Q: What does DD-r2SCANH give for CNH₆F in R3m?
A: The calculated min. direct gap is 11.76 eV.

Q: What does HSE give for HgTl₂Cl₂ in I4/mmm?
A: The calculated min. direct gap is 3.258 eV.

Task: estimate the evGW0@r2SCAN result for MgZn3S2Te2 in C2 (+0.8% uniaxial strain along [100]).
Answer: calculated min. direct gap 3.075 eV

Q: What does HISS give for Sc₂InAl₂N₅ in C2/m (+2% biaxial strain parallel to (001))?
A: The calculated min. direct gap is 3.785 eV.

Q: What does TASK give for Ag₃TaSe₂Te₂ in Cmm2?
A: The calculated min. direct gap is 2.247 eV.

Task: estimate the HSE result for Cs₂KRhH₆ in Fm3̄m.
Answer: calculated min. direct gap 4.142 eV, shear modulus (VRH average) 12.35 GPa, VRH Young's modulus 31.30 GPa, C11 34.29 GPa, C12 16.40 GPa and C44 15.33 GPa

Task: estimate the TPSSh result for GaAsO₄ in Cmmm.
Answer: calculated min. direct gap 2.009 eV

Q: What does HSE give for In₃GaN₄ in R3m?
A: The calculated min. direct gap is 0.784 eV.